Task: estimate the hybrid DFT (HSE06) result for the complex formed by substitutional silver on the zinc site and substitutional lithium on the zinc site in B4 zinc monoxide (charge 0, spin 1, about Cs symmetry, nucleus: Zn with 4 O at 1.95 to 2.01 Å, 3.26 Å from the atom with the most spin).
Answer: quadrupole coupling constant of ⁶⁷Zn 12.7 MHz, asymmetry parameter η 0.24, integrated spin magnetization in the atom's Voronoi volume 0.004 electrons, PAW-sphere s spin population of the atom -0.003 electrons, integrated p spin density inside the atomic PAW sphere -0.002 electrons and d contribution to the site's PAW-sphere spin magnetisation 0.009 electrons